Calculated properties

single gas-phase pair of neutral F and Ir atoms, head-on impact, CM-frame energies, lowest electronic state obtained by scalar-relativistic Hartree-Fock (remark: not checked against measurements) -> distance of closest approach (at 1000 eV) 0.504 Å, distance of closest approach (at 3000 eV) 0.3433 Å
single gas-phase pair of neutral Be and Si atoms, head-on impact, CM-frame energies, lowest electronic state obtained by scalar-relativistic CCSD(T) (remark: not checked against measurements) -> distance of closest approach (at 1000 eV) 0.2403 Å, distance of closest approach (at 3000 eV) 0.1273 Å
single gas-phase pair of neutral Ru and Pb atoms, head-on impact, CM-frame energies, lowest electronic state obtained by scalar-relativistic ωB97M-V (remark: not checked against measurements; lacks spin-orbit coupling, which matters here) -> distance of closest approach (at 1 eV) 2.026 Å, distance of closest approach (at 3 eV) 1.933 Å, distance of closest approach (at 10 eV) 1.760 Å, distance of closest approach (at 30 eV) 1.537 Å, distance of closest approach (at 100 eV) 1.259 Å
single gas-phase pair of neutral Ga and Bi atoms, head-on impact, CM-frame energies, lowest electronic state obtained by scalar-relativistic ωB97M-V (remark: not checked against measurements) -> distance of closest approach (at 300 eV) 0.932 Å, distance of closest approach (at 1000 eV) 0.690 Å, distance of closest approach (at 3000 eV) 0.506 Å
single gas-phase pair of neutral Ni and Sn atoms, head-on impact, CM-frame energies, lowest electronic state obtained by scalar-relativistic Hartree-Fock (remark: not checked against measurements) -> distance of closest approach (at 1000 eV) 0.620 Å, distance of closest approach (at 3000 eV) 0.4481 Å
an isolated pair of neutral Sr and Ag atoms, lowest electronic state found, head-on collision, by centre-of-mass energy by scalar-relativistic Hartree-Fock (remark: not checked against measurements) -> distance of closest approach (at 1000 eV) 0.678 Å, distance of closest approach (at 3000 eV) 0.4781 Å
single gas-phase pair of neutral P and Ca atoms, head-on impact, CM-frame energies, lowest electronic state obtained by scalar-relativistic MP2 (remark: not checked against measurements) -> distance of closest approach (at 1000 eV) 0.441 Å, distance of closest approach (at 3000 eV) 0.2825 Å
single gas-phase pair of neutral K and Os atoms, head-on impact, CM-frame energies, lowest electronic state obtained by scalar-relativistic LDA (remark: not checked against measurements) -> distance of closest approach (at 300 eV) 0.840 Å, distance of closest approach (at 1000 eV) 0.611 Å, distance of closest approach (at 3000 eV) 0.4334 Å
single gas-phase pair of neutral S and Cs atoms, head-on impact, CM-frame energies, lowest electronic state obtained by scalar-relativistic Hartree-Fock (remark: not checked against measurements) -> distance of closest approach (at 1000 eV) 0.588 Å, distance of closest approach (at 3000 eV) 0.3942 Å
single gas-phase pair of neutral Ca and Fe atoms, head-on impact, CM-frame energies, lowest electronic state obtained by scalar-relativistic r²SCAN (remark: not checked against measurements) -> distance of closest approach (at 1000 eV) 0.4984 Å, distance of closest approach (at 3000 eV) 0.3329 Å
single gas-phase pair of neutral C and In atoms, head-on impact, CM-frame energies, lowest electronic state obtained by scalar-relativistic LDA (remark: not checked against measurements) -> distance of closest approach (at 1 eV) 1.535 Å, distance of closest approach (at 3 eV) 1.458 Å, distance of closest approach (at 10 eV) 1.299 Å, distance of closest approach (at 30 eV) 1.090 Å, distance of closest approach (at 100 eV) 0.836 Å, distance of closest approach (at 300 eV) 0.628 Å
single gas-phase pair of neutral O and Si atoms, head-on impact, CM-frame energies, lowest electronic state obtained by scalar-relativistic MP2 (remark: not checked against measurements) -> distance of closest approach (at 1 eV) 1.130 Å, distance of closest approach (at 3 eV) 1.105 Å, distance of closest approach (at 10 eV) 1.037 Å, distance of closest approach (at 30 eV) 0.923 Å, distance of closest approach (at 100 eV) 0.728 Å, distance of closest approach (at 300 eV) 0.4988 Å
single gas-phase pair of neutral Rb and Rh atoms, head-on impact, CM-frame energies, lowest electronic state obtained by scalar-relativistic Hartree-Fock (remark: not checked against measurements) -> distance of closest approach (at 3 eV) 2.089 Å, distance of closest approach (at 10 eV) 1.696 Å, distance of closest approach (at 30 eV) 1.421 Å, distance of closest approach (at 100 eV) 1.142 Å, distance of closest approach (at 300 eV) 0.909 Å, distance of closest approach (at 1000 eV) 0.661 Å
single gas-phase pair of neutral Sb and Xe atoms, head-on impact, CM-frame energies, lowest electronic state obtained by scalar-relativistic MP2 (remark: not checked against measurements) -> distance of closest approach (at 1 eV) 2.914 Å, distance of closest approach (at 3 eV) 2.398 Å, distance of closest approach (at 10 eV) 1.984 Å, distance of closest approach (at 30 eV) 1.657 Å, distance of closest approach (at 100 eV) 1.306 Å, distance of closest approach (at 300 eV) 1.021 Å
single gas-phase pair of neutral Mn and Cs atoms, head-on impact, CM-frame energies, lowest electronic state obtained by scalar-relativistic CCSD(T) (remark: not checked against measurements) -> distance of closest approach (at 1 eV) 2.851 Å, distance of closest approach (at 30 eV) 1.426 Å, distance of closest approach (at 100 eV) 1.119 Å, distance of closest approach (at 300 eV) 0.871 Å, distance of closest approach (at 1000 eV) 0.621 Å, distance of closest approach (at 3000 eV) 0.4453 Å
single gas-phase pair of neutral Ga and Br atoms, head-on impact, CM-frame energies, lowest electronic state obtained by scalar-relativistic PBE0 (remark: not checked against measurements) -> distance of closest approach (at 1000 eV) 0.595 Å, distance of closest approach (at 3000 eV) 0.414 Å
single gas-phase pair of neutral Be and Ir atoms, head-on impact, CM-frame energies, lowest electronic state obtained by scalar-relativistic PBE0 (remark: not checked against measurements; lacks spin-orbit coupling, which matters here) -> distance of closest approach (at 1 eV) 1.448 Å, distance of closest approach (at 3 eV) 1.378 Å, distance of closest approach (at 10 eV) 1.231 Å, distance of closest approach (at 30 eV) 1.024 Å, distance of closest approach (at 100 eV) 0.789 Å
single gas-phase pair of neutral B and Sb atoms, head-on impact, CM-frame energies, lowest electronic state obtained by scalar-relativistic MP2 (remark: not checked against measurements) -> distance of closest approach (at 1 eV) 1.568 Å, distance of closest approach (at 3 eV) 1.489 Å, distance of closest approach (at 10 eV) 1.325 Å, distance of closest approach (at 30 eV) 1.103 Å, distance of closest approach (at 100 eV) 0.833 Å, distance of closest approach (at 300 eV) 0.615 Å
single gas-phase pair of neutral Mn and Kr atoms, head-on impact, CM-frame energies, lowest electronic state obtained by scalar-relativistic LDA (remark: not checked against measurements) -> distance of closest approach (at 1000 eV) 0.567 Å, distance of closest approach (at 3000 eV) 0.3927 Å
single gas-phase pair of neutral C and Tc atoms, head-on impact, CM-frame energies, lowest electronic state obtained by scalar-relativistic MP2 (remark: not checked against measurements) -> distance of closest approach (at 1 eV) 1.244 Å, distance of closest approach (at 3 eV) 1.210 Å, distance of closest approach (at 10 eV) 1.124 Å, distance of closest approach (at 30 eV) 0.990 Å, distance of closest approach (at 100 eV) 0.801 Å, distance of closest approach (at 300 eV) 0.605 Å
an isolated pair of neutral Cu and Nb atoms, lowest electronic state found, head-on collision, by centre-of-mass energy by scalar-relativistic CCSD(T) (remark: not checked against measurements) -> distance of closest approach (at 1 eV) 1.842 Å, distance of closest approach (at 3 eV) 1.720 Å, distance of closest approach (at 10 eV) 1.508 Å, distance of closest approach (at 300 eV) 0.809 Å, distance of closest approach (at 1000 eV) 0.604 Å, distance of closest approach (at 3000 eV) 0.4258 Å
an isolated pair of neutral Ag and Os atoms, lowest electronic state found, head-on collision, by centre-of-mass energy by scalar-relativistic r²SCAN (remark: not checked against measurements; lacks spin-orbit coupling, which matters here) -> distance of closest approach (at 1 eV) 2.026 Å, distance of closest approach (at 3 eV) 1.914 Å, distance of closest approach (at 10 eV) 1.714 Å, distance of closest approach (at 30 eV) 1.475 Å, distance of closest approach (at 100 eV) 1.206 Å
an isolated pair of neutral Tc and Tl atoms, lowest electronic state found, head-on collision, by centre-of-mass energy by scalar-relativistic Hartree-Fock (remark: not checked against measurements) -> distance of closest approach (at 300 eV) 0.992 Å, distance of closest approach (at 1000 eV) 0.746 Å, distance of closest approach (at 3000 eV) 0.545 Å
single gas-phase pair of neutral C and Tl atoms, head-on impact, CM-frame energies, lowest electronic state obtained by scalar-relativistic PBE0 (remark: not checked against measurements; lacks spin-orbit coupling, which matters here) -> distance of closest approach (at 1 eV) 1.640 Å, distance of closest approach (at 3 eV) 1.542 Å, distance of closest approach (at 10 eV) 1.357 Å, distance of closest approach (at 30 eV) 1.141 Å, distance of closest approach (at 100 eV) 0.886 Å